According to G0W0@r2SCAN, before the exciton, C16H20B2N2 (P21/c) has a theoretical fundamental gap from G0W0 without electron–hole interaction of 3.55 eV.

According to Boltzmann equation in r2SCAN+U, with Ca's mass set to 200, CaCu₂O₄ (I4₁/a, #88) (temperature: 300, grain: 50, mass of: Ca, mass: 200.0) has an average lattice thermal conductivity for a grain size of 50 nm at 300 K (BTE, r2SCAN+U, atomic mass of one element changed) of 4.01 W m-1 K-1.

According to r2SCAN's bands fitted to HSE06's (with spin-orbit coupling), Hg₁₁ZnS₁₂ (P1, #1) (temperature: 600, bands: hse06, carriers: electrons, doping: 19) has a HSE06+SOC band gap of the bands used of 2.45 eV.

At the r2SCAN+rVV10 level, BeGaAsTe (R3m) shows a lowest zone-center optical phonon frequency of 65 cm^-1, a maximum zone-center phonon frequency with LO-TO splitting of 546 cm^-1 and a highest principal value of the static permittivity tensor ε(0) of 10.9.

At the r2SCAN+DMFT at 600 K level, MnAuSn (F-43m) (double counting: following, bands: r2scan, kelvin: 600, wavelength: 5000) shows a paramagnetic gap from the DMFT optics calculation of 0.0 eV, a DMFT reflectance at 5000 nm of 91 %, an α_DMFT(λ = 5000 nm) of 45.6 per μm, a DMFT optical spectral weight below 0.5 eV relative to band theory of 231 %, a fraction of incident solar energy absorbed by the flat metal surface in DMFT of 43 % and a visible light transmittance of a 10 nm metal film (DMFT) of 40 %.

At the r2SCAN meta-GGA level, VRe₂B (Cmcm, #63) shows a shear modulus μ of 184 GPa and a Young's modulus E of 467 GPa.

At the r2SCAN meta-GGA level, a (100) slab of Cs₂Co₂PtTe₆ (P2₁/c, #14) (spin-unpolarized) shows a surface energy per unit area of 0.20 J m⁻².

At the HSE06 hybrid DFT level, PdPtS2 (Pmna) (temperature: 300) shows a lattice contribution to the thermal conductivity at 300 K, maximum over all directions (Boltzmann transport, HSE06) of 55.32 W m-1 K-1, an average lattice thermal conductivity without isotope scattering at 300 K from the Boltzmann transport equation using HSE06 of 55.98 W m-1 K-1, a relative contribution of four-phonon processes to the scattering of heat-carrying modes at 300 K, from the Boltzmann transport equation with HSE06 of 9.0 %, a thermal-conductivity-weighted median phonon mean free path at 300 K from HSE06 BTE calculations of 183.6 nm, an aa component of the lattice thermal conductivity tensor at 300 K (phonon Boltzmann equation, DFT-HSE06) of 48.73 W m-1 K-1 and a HSE06-BTE κl ∥ b at 300 K of 50.51 W m-1 K-1.

At the r2SCAN meta-GGA level, Be2AlCN (R3m) shows a ΔHf of -0.72 eV per atom.

According to r2SCAN meta-GGA, Na2NiHfO4 (P2/m) has a shear modulus μ of 73 GPa and a Young's modulus E of 180 GPa.

At the Boltzmann equation in r2SCAN+U, with V's mass set to 184 level, Ca4VO5 (I4/m) (temperature: 300, mass of: V, mass: 184.0) (remark: without scattering by spins) shows a lattice thermal conductivity along the b axis at 300 K (BTE, r2SCAN+U) with the atomic mass of one element modified of 10.04 W m-1 K-1 and a phonon thermal conductivity in the c direction at 300 K from the BTE with r2SCAN+U force constants and an artificial mass for one element of 10.98 W m-1 K-1.

According to a fit to the RPA's screening (on r2SCAN's bands), MnTaTe (F-43m) has a reciprocal screening length of 1.46 Å⁻¹.

At the DFT (PBEsol) level, ordered YGa₀.₅Al₂.₅ (P4/mmm, #123) shows a ΔHf of -0.47 eV per atom.

According to r2SCAN meta-GGA, KNaLiP₇ (P2₁2₁2₁, #19) has a ΔHf of -0.43 eV per atom.

According to r2SCAN, for the best-conducting or the mean polarisation, TiAl₃ (I4/mmm, #139) (remark: above a zero of ε1 at 0.92 eV that is too damped to count) has a lowest plasmon energy for the electric field along the most conductive direction or averaged over directions of 16.68 eV.

According to r2SCAN with the coupling to phonons, LiC5 (Cmmm) (spin-orbit: if heavy) has a Sommerfeld coefficient γ (r2SCAN, SOC-corrected where applicable) of 3.03 mJ/(mol K²).

According to r2SCAN meta-GGA, NaSc₂O₃ (P3̄m1, #164) (spin-orbit: if heavy) has an Allen-Dynes logarithmic average frequency ωln (r2SCAN, any SOC correction included) of 24.0 meV, a London magnetic penetration depth of the defect-free crystal (r2SCAN plus any SOC correction) of 79 nm, an intrinsic coherence length ξ0 (r²SCAN, SOC-corrected where applicable) of 26 nm, a r2SCAN pairing gap variation over the Fermi surface, with spin-orbit correction if any of 52 % and a λep⟨(ħω)²⟩ in r²SCAN, including any correction for spin–orbit coupling of 787 meV².

According to rev-vdW-DF2, Sb₅Te₁₁ (R3̄m, #166) has a theoretical bandgap energy of 0.00 eV.

At the r2SCAN+rVV10 level, ordered Mg₀.₅Cd₀.₃₇₅Zn₀.₁₂₅Te (P4̄, #81) shows a ρ of 4.76 g/cc, an energy above the lowest-energy combination of other phases of 8 meV atom⁻¹ and an atomization energy per atom of 2.83 eV per atom.

According to r2SCAN0, CsPr2LuI2O12 (R-3) has an optical permittivity ε_opt of 2.81, a lowest zone-center optical phonon frequency of 36 cm^-1 and a maximum zone-center phonon frequency with LO-TO splitting of 832 cm^-1.

At the r2SCAN meta-GGA level, a (114) slab of Li₂Ti₃Pd₂CuIn₃ (I4̄m2, #119) (remark: may be polar) shows a surface energy per unit area of 1.57 J m⁻².

In the lab, Si2Te3 (P-31c) shows a formation enthalpy of -18.6 kcal/mol (298 K). At the r2SCAN+rVV10 level, Si₂Te₃ (P3̄1m, #162) shows a ΔHf of 0.00 eV per atom.

At the r2SCAN+rVV10 level, ScOI (I4/m, #87) shows a ΔHf of -2.71 eV per atom.

According to HSE06 hybrid DFT, Sc₂O₂S (P3̄m1, #164) has a net magnetic moment μ of 0.00 Bohr magnetons per atom.